## bare NiSi(010), in the setting Pnma, whose b is the shortest axis, Al atom (bonded to 2 C and Cl, and to 2 Ni of the surface) of intact adsorbed AlMe2Cl, coverage 0.89 per nm²
r2SCAN ΔSCF on r2SCAN+rVV10 geometries results
remark: its lab check passed, but had no case like this; the thin slab distorts; the surface is metastable, as it has a lower form; its calibration, in a metal, may not carry over; at best metastable, as a reacted form is lower
E_B(Al 2p3/2) (E_F = 0, calibrated to one experimental line): 73.20 eV